Calculated properties

| Formula | Space group | Theory | Remark | Result |
|---|---|---|---|---|
| PdAu2Zn4 | Cmmm, No. 65 | r²SCAN | metallic, and in good metals electrons carry most of the heat | bulk/shear modulus ratio 3.76; P-wave velocity VP 3.83 km s⁻¹; shear-wave speed cs 1.70 km s⁻¹; mean sound speed 1.92 km s⁻¹; Debye temp. 225 K; minimum lattice thermal conductivity κ_min 0.63 W/m-K |
| Y5SbTe4 | I4/mmm, No. 139 | r2SCAN+rVV10 | - | density of states at the Fermi level with spin-orbit coupling 0.45 per eV per atom |
| Y3Pd4Al2 | C2/m | r²SCAN | - | mean Bader basin volume V_Bader of Y 16.3 Å³; mean Bader basin volume V_Bader of Pd 27.3 Å³; mean Bader basin volume V_Bader of Al 12.6 Å³ |
| Ba5As2PO | Cmc21 | HSE | - | computed band gap 0.71 eV |
| hexagonal praseodymium(III) hydroxide | - | r2SCAN shifted to the HSE06 gap | - | refractive index perpendicular to the c axis at 589 nm 1.75; refractive index nc at 589 nm 1.78 |
| UGa3 | Pm-3m, No. 221 | r²SCAN | - | uranium 6d density of states at the Fermi energy per eV per uranium atom 0.39; uranium 5f density of states at the Fermi energy per eV per uranium atom 0.67; gallium 4s density of states at the Fermi energy per eV per gallium atom 0.019; gallium 4p density of states at the Fermi energy per eV per gallium atom 0.16 |
| K2MgMnBr6 | P21/c, No. 14 | r2SCAN+U+rVV10 | - | net magnetization 0.00 μ_B/atom |
| ScRhSb | F-43m | r²SCAN | - | interband ε2 at 0.5 eV 15; interband ε2 at 0.75 eV 3.9; interband ε2 at 1 eV 1.7; interband ε2 at 1.25 eV 0.91; interband ε2 at 1.5 eV 0.97; interband ε2 at 2 eV 2.6 |
| Ca2PtCu3Al4 | P-4m2, No. 115 | r²SCAN | - | R at λ = 450 nm 61 %; R at λ = 550 nm 72 %; R at λ = 633 nm 72 %; R at λ = 650 nm 71 % |
| Sc6Se2S3 | C2/m, No. 12 | r²SCAN | - | stiffness coefficient c46 18.5 GPa |
| MgVRh | P4/nmm, No. 129 | r²SCAN | - | shortest V–Rh bond length 2.54 angstrom; shortest Mg–Rh bond length 2.75 angstrom |
| KDyMo2O8 | Pbcn, No. 60 | r²SCAN | - | electron effective mass mn* (density of states) 3.7 m0; effective density of states at the conduction band edge at 300 K 1.8e+20 per cm³; energy separation between the two lowest conduction bands 0.00 eV; effective mass of holes 3.8 m0; density-of-states mass md* for holes 7.1 m0; VB effective density of states at 300 K 4.7e+20 per cm³ |
| YRuIrSi2 | I-4m2, No. 119 | r²SCAN | metallic, and in good metals electrons carry most of the heat | electronic thermal conductivity from the Wiedemann–Franz law at 300 K 67 W/m-K; bulk/shear modulus ratio 1.64; P-wave velocity VP 6.00 km s⁻¹; shear-wave speed cs 3.48 km s⁻¹; mean sound speed 3.86 km s⁻¹; Debye temp. 452 K; minimum lattice thermal conductivity κ_min 1.1 W/m-K |
| ordered Ba0.5Sr0.5Al2O4 | Imm2, No. 44 | r²SCAN | - | valence-band separation Ev1 − Ev2 0.02 eV |
| Ag2Sc2GeO6 | C2/m, No. 12 | r²SCAN | - | valence-band separation Ev1 − Ev2 1.15 eV |
| SiAs4Se8 | F-43m | r2SCAN+rVV10 | - | n(Si 3p) per atom summed over filled states 2.3; n(As 4s) per atom summed over filled states 1.9; centroid of the occupied As 4s PDOS (E_VBM = 0) -10.24 eV; n(As 4p) per atom summed over filled states 2.7; n(Se 4p) per atom summed over filled states 4.3; centroid of the occupied Se 4p PDOS (E_VBM = 0) -2.81 eV |
| Sr3Sn2 | P43212 | r²SCAN | - | r²SCAN energy gap without spin-orbit interaction 0.51 eV |
| TaCoSi | P21/m | r²SCAN | - | n(Ta 5d) per atom summed over filled states 4.2; centre of gravity of the occupied Ta 5d states with respect to the Fermi energy -3.16 eV; n(Co 3d) per atom summed over filled states 8.0; centre of gravity of the occupied Co 3d states with respect to the Fermi energy -2.16 eV; n(Si 3p) per atom summed over filled states 3.0; centre of gravity of the occupied Si 3p states with respect to the Fermi energy -4.35 eV |
| Cs2TeO2F4 | C2/m | r2SCAN shifted to the HSE06 gap | - | energy at which direct absorption first reaches 1 per micrometre 5.67 eV; computed excess of the optical onset over the energy gap 0.51 eV; energy at which direct absorption first reaches 10 per micrometre 6.13 eV; coefficient of direct absorption for 589 nm light 0.00 per μm; limiting efficiency of a 0.5-micrometre-thick solar cell based on the direct absorption spectrum 0.0 % |
| ordered Rb0.5Na0.5FeI4 | P-3, No. 147 | HSE | - | computed band gap 2.33 eV |
| langasite-type lanthanum gallium germanate | - | r²SCAN | - | band-gap shift per unit pressure 38.1 meV/GPa; computed hydrostatic deformation potential of the gap (dE_g/dlnV) -5.58 eV; computed volume deformation potential of the minimum direct band gap -5.27 eV; bulk modulus 146 GPa |
| Sc4MgAg3 | Pmmm, No. 47 | r²SCAN | metallic, and in good metals electrons carry most of the heat | electronic thermal conductivity from the Wiedemann–Franz law at 300 K 19 W/m-K; bulk/shear modulus ratio 2.28; P-wave velocity VP 4.78 km s⁻¹; shear-wave speed cs 2.51 km s⁻¹; mean sound speed 2.81 km s⁻¹; Debye temp. 305 K; minimum lattice thermal conductivity κ_min 0.73 W/m-K |
| Li2ScNpF8 | C2, No. 5 | r²SCAN | - | absolute value of the spin moment μS at the Np site (SOC included) 3.32 μB; total spin magnetization with SOC 3.88 μB per formula unit |
| CaNi2Ga9 | P6/mmm, No. 191 | r²SCAN | - | mean Bader basin volume V_Bader of Ca 16.0 Å³; mean Bader basin volume V_Bader of Ni 13.5 Å³; mean Bader basin volume V_Bader of Ga 18.0 Å³ |